Simulation summary

LaCu2O4 (lanthanum copper oxide) (space group I41/a, No. 88), neutral helium interstitial, 28-atom supercell; HSE06 (remark: doubtful: the cells may differ in a second way, such as a distortion that only some of them made, so their differences needn't come from the stated change); highest spin moment of any atom 0.700 μ_B